Calculated properties

Compound; Symmetry; System; Functional; Result
ZnGa2O2; No. 14; -; r2SCAN+rVV10; "mass per unit volume 5.59 g/cc; E_hull (compound itself excluded from the hull) 45 meV per atom; atomization energy per atom 4.09 eV/atom; DOS at EF 0.05 per eV per atom"
YPdRuO5; No. 58; -; r2SCAN; net magnetic moment μ 0.00 μB/atom
MgFe2Al2GeV2O12; R3; -; r2SCAN+U; "shear modulus 96 GPa; modulus of elasticity 251 GPa"
Zn2O; No. 166; -; r2SCAN; "mass per unit volume 6.31 g/cc; E_hull (compound itself excluded from the hull) 265 meV per atom; atomization energy per atom 2.75 eV/atom; DOS at EF 0.08 per eV per atom"
BaHg3Fe2Os2O12; No. 201; -; HSE06; computed Eg^dir 1.86 eV
Mn4Rh2AlGe; No. 107; (114) surface plane; r2SCAN; specific surface energy 1.47 J/m^2
Cu2RuWO6; No. 148; -; r2SCAN; volume per atom 10.4 Å3/atom
MnFeSe2I; No. 12; -; r2SCAN+rVV10; "E_hull (compound itself excluded from the hull) 75 meV per atom; atomization energy per atom 3.60 eV/atom"
Ta4Ir5As5; No. 82; (120) surface plane; PBEsol; specific surface energy 1.92 J/m^2
W4MnSi2; No. 4; -; r2SCAN; volume per atom 14.3 Å3/atom
Bi2ZrO5; No. 62; -; r2SCAN+rVV10; net magnetic moment μ 0.00 μB/atom
NaSbO3 (sodium antimonate); No. 80; -; DD-RSH-CAM with spin-orbit coupling; computed DD-RSH-CAM direct–fundamental gap difference Eg,dir − Eg 0.09 eV